## SrIr2B2 (#70), under biaxial strain of +1.5% in the (001) plane
r2SCAN results
longest B–X distance (X = first-shell neighbor): 2.172 Å
lattice strain Δd/d0 of the (001) planes: -1.542 %